Compound, Space group, Case, Theory, Remark, Result
amorphous InGaZnO4 (cooled at 270 K/ps), -, "O atom (bonded to 2 In and 2 Zn; 2.52 Å from the defect) at an O vacancy holding one H (charge +1; as H on metal; the missing O was bonded to 2 In, 1 Ga and 1 Zn; nearest metals Ga at 1.8 Å, Zn at 2.2 Å, In at 2.6 Å, In at 2.8 Å and Ga at 3.3 Å)", r2SCAN, such values missed their lab check; a learned potential made the glass, ¹⁷O quadrupole coupling constant (C_Q) 5.26 MHz; quadrupolar asymmetry 0.74
"initially bare wurtzite ZnO(10-10), after adsorbing 0.7 HF per nm²", -, 1.34 nm² cell, r2SCAN+rVV10, -, "mean net atomic charge (Bader) before modification, surface Zn that gains 1 added F neighbours 1.24 e; mean QTAIM (Bader) atomic charge of surface Zn in the modified surface, 1 added F attached 1.34 e; average initial length of the Zn–O back bonds left unbroken by the modification, for surface Zn atoms that bond to 1 added F 1.888 Å; mean Zn–O back-bond length after modification, intact back bonds of surface Zn bonded to 1 added F 1.972 Å"
(101)-oriented alpha-cristobalite SiO₂ with a silanol number of 4.9 OH/nm2 (all single silanols), -, "reaction O-SiHCl2* + NH2 → O-SiCl2* + NH3 (hydrogen abstraction by a radical; following O-H* + SiHCl3 → O-SiHCl2* + HCl; the grafted Si is bonded to one O of the surface), in-plane supercell area of 1.63 nm²", transition-state theory on HSE06-D3(BJ)//r2SCAN+rVV10 with a ωB97M-V cluster correction, not checked against measurements; depends by tenths of an eV on whether the radical is hydrogen-bonded; depends on whether the radical takes a hydrogen bond, log10(r/s⁻¹) per free site from the gas at 1 Torr and 100 °C 0.8; log10(r/s⁻¹) per free site from the gas at 1 Torr and 200 °C 1.5; log10(r/s⁻¹) per free site from the gas at 1 Torr and 300 °C 1.9; log10(r/s⁻¹) per free site from the gas at 1 Torr and 400 °C 2.3
bare TiN(100), -, "reaction [C2F3O2]* + MoO2Cl2 → Cl* + [C2F3O2]MoO2Cl* at a full inhibitor layer of CF3COOH (bound by CF3COOH → C2O2F3* + ½ H2; 5.6 per nm²), less one molecule per cell,, 1.78 nm² cell", r2SCAN+rVV10, not checked against measurements; an unconfirmed saddle, E_TS − E(separated reactants) 1.19 eV; activation energy from the adsorbed state 3.28 eV
"In-Ga-Zn oxide (amorphous, 2:1:1 metal atomic ratio)", -, "O atom (bonded to 4 In; 3.88 Å from the defect) at an O vacancy (charge 0; the missing O was bonded to 3 In and 1 Zn; nearest metals Zn at 1.7 Å, In at 2.1 Å, In at 2.1 Å, In at 2.6 Å and In at 3.5 Å)", LAK on r2SCAN geometries, such values missed their lab check; a learned potential made the glass, ¹⁷O quadrupole coupling constant (C_Q) 1.98 MHz
Cl-covered RuAl(110) (4.0 Cl/nm² on the terrace), -, "etch step *AlCl + *Cl → AlCl2(g) (the Al is an adatom, and takes Cl from the terrace), surface area of 1.00 nm² per cell", transition-state theory on RPBE//r2SCAN+rVV10, not checked against measurements; its electronic state is in doubt; r2SCAN+rVV10's magnetism here may be an artefact; the products lie above the transition state, log10 of the first-order rate constant k (s⁻¹) for crossing the barrier at 25 °C 9.5; log10 of the first-order rate constant k (s⁻¹) for crossing the barrier at 250 °C 11.0; log10 of the first-order rate constant k (s⁻¹) for crossing the barrier at 600 °C 11.9
interstitial C near the SiO₂/4H-SiC interfaces on both polar faces, -, "SiO₂/4H-SiC interface #2 (C-face, (000-1)), 2.2 Å on the amorphous SiO₂ side, neighbours 2 O + 1 Si for q = +2 and 1 O + 2 Si for q = -2", HSE06, one site in one model; includes a wider rearrangement of the stack; this method missed its lab check; includes rebonding, mass-weighted structural difference between the equilibrium geometries in charge states +2 and 0 12.8 amu^½ Å
defect complex V_O + 2 H near the heterointerface of an amorphous HfO₂ film on amorphous InGaZnO₄, -, 2.4 Å from interface 1 on the amorphous InGaZnO₄ side, r2SCAN, one site in one model; includes a wider rearrangement of the stack; a lower structure may be missing; the passivant doesn't stay bonded at the defect; not checked against measurements, "E_b relative to 2 free H atoms (positive if bound), E_F at the VBM of a-InGaZnO₄ 9.37 eV; −ΔE for the capture of 2 free H atoms, E_F at midgap of a-InGaZnO₄ 7.86 eV; total energy gain from adding 2 free H atoms, with the Fermi level at the bottom of the conduction band of amorphous InGaZnO₄ 6.35 eV"
"NH₂/H-terminated Si(100)-(2×1) (one of each per dimer, all NH₂ on the same side of the dimer row)", -, "reaction BuSH → SBu* + H* (by S-H scission, opening one of the surface's Si-Si bonds; BuSH = butanethiol), lateral cell area 1.18 nm², under 10 Pa of gas", transition-state theory on r2SCAN+rVV10, this method missed its lab check on sticking probabilities; with estimated vibrations, "log10 of the net rate per site in s⁻¹ at 150 °C, for this reaction in the absence of competing ones -16.2; log10 of the net rate per site in s⁻¹ at 250 °C, for this reaction in the absence of competing ones -13.5; log10 of the net rate per site in s⁻¹ at 350 °C, for this reaction in the absence of competing ones -11.7; log10 of the net rate per site in s⁻¹ at 450 °C, for this reaction in the absence of competing ones -10.5"
BAs, F-43m, "slip by 1/2[1-10] on (111), in the glide set", r2SCAN, -, "length of the slip vector, b 3.383 Å"
PdSi, "Pnma, No. 62", vacant Pd site (VPd), r2SCAN + defect scattering theory, not checked against measurements, "Δρ_0,avg/c in the dilute limit 18.1 μΩ cm per at.%; a-axis residual resistivity per atomic percent in the dilute limit 16.0 μΩ cm per at.%; dρ_0,b/dc (c → 0) 16.4 μΩ cm per at.%; c-axis residual resistivity per atomic percent in the dilute limit 21.9 μΩ cm per at.%"
"Zn-site-doped ZnO (P63mc, [Y]/([Y]+[Zn]) = 2.78%, N_Y = 1.2×10²¹ cm⁻³)", -, "periodically repeated neutral dopants, lattice constants fixed at the undoped r2SCAN values, no SOC", HSE06 on r2SCAN geometries, not checked against measurements, number of conduction-band electrons per donor 1; theoretical undoped band-gap energy E_g0 2.514 eV